Computed values

Q: What does r2SCAN+D3(BJ)-ATM give for LuScAl2O6 (R3)?
A: The εs is 15.2.

Q: What does r2SCAN give for CsLi₂SbBr₆ (R-3)?
A: The εs is 10.5.